First-principles data

Ni2CoLu3 (P4/mmm); MACE-MPA-0 (machine-learned potential); volume: 18 Å^3/atom
Ni5V (C2/m), +1% uniaxial deformation along [001]; MEAM (force field); volume: 12 Å^3/atom
CuYSrSe3 (Cmcm); DFT-PBEsol; volume: 23 Å^3/atom
PdAgP (F-43m); MACE-MPA-0 (machine-learned potential); volume: 17 Å^3/atom
NiV (Pm-3m); DFT (LDA) (remark: doubtful); volume: 11 Å^3/atom
ordered InP0.25Sb0.75 (P3m1); mBEEF; volume: 33 Å^3/atom
CdHfN2 (R-3m), +0.8% biaxial strain in the (0001) plane; DFT (LDA); volume: 12 Å^3/atom
InB3N4 (P-43m), -1% equibiaxial strain in (111); GFN1-xTB (tight binding); volume: 8 Å^3/atom
Ga2Ag2SeSTe2 (C2), +1% equibiaxial strain in (001); MACE-MPA-0 (machine-learned potential); volume: 28 Å^3/atom
MoV4 (R-3m), external pressure of 8 GPa; DFT-PBEsol; volume: 13 Å^3/atom
Ti4In3 (P6/mmm); HSE03; volume: 19 Å^3/atom
arsenopyrite-type FeAsTe, -2% uniaxial deformation along [010]; DFT (LDA); volume: 17 Å^3/atom
IrPdCuGa (F-43m); MS0; volume: 13 Å^3/atom
Cs2ThPbS4 (P2/m); MACE-MPA-0+D3(BJ) (machine-learned potential); volume: 32 Å^3/atom
PdV2SrSe8 (P-3); DFT (r2SCAN); volume: 25 Å^3/atom
Ga3BNAs3 (Amm2); PET-MAD-S 1.6 (machine-learned potential); volume: 17 Å^3/atom
AuRh3Ta2 (Pm); DFT-PBEsol; volume: 15 Å^3/atom
Al2C (P-3m1); DFT (LDA); volume: 14 Å^3/atom
Cd3SSe2 (Cmc21); DFT-PBEsol (remark: doubtful); volume: 27 Å^3/atom
Mo2Ti2Se5Te3 (P3m1), +2% equibiaxial strain in (0001); r²SCAN+rVV10; volume: 24 Å^3/atom
Ga2ZnSiAs4 (I-42m); PET-OMAD-S (machine-learned potential); volume: 22 Å^3/atom
AuLaSi (P63/mmc); MACE-MPA-0 (machine-learned potential); volume: 24 Å^3/atom
Hf2ZrGa3 (Cmmm), +0.75% biaxial strain in the (001) plane; DFT-PBEsol; volume: 18 Å^3/atom
La5AgS8 (F-43m); hybrid DFT (HSE06); volume: 30 Å^3/atom
Co2TaTiSi2 (Amm2); MS1; volume: 13 Å^3/atom
BiSbIn2O6 (Pmn21); DFT (r2SCAN); volume: 14 Å^3/atom
GaInZn4O7 (P63/mmc), -1.2% equibiaxial strain in (0001); DFT-PBEsol; volume: 12 Å^3/atom
Y2MgO4 (Imma); DFT-PBEsol; volume: 14 Å^3/atom
SnGe (P63mc); DFT (r2SCAN); volume: 29 Å^3/atom
Zn4YMg3 (P4/mmm); DFT (r2SCAN); volume: 19 Å^3/atom
Bi3SbS3Te3 (Pm), -1.6% uniaxial deformation along [010]; SevenNet-0+D3(BJ) (machine-learned potential); volume: 29 Å^3/atom
ZnBeGe2As4 (I-4), -0.5% uniaxial deformation along [110]; SevenNet-l3i5+D3(BJ) (machine-learned potential); volume: 21 Å^3/atom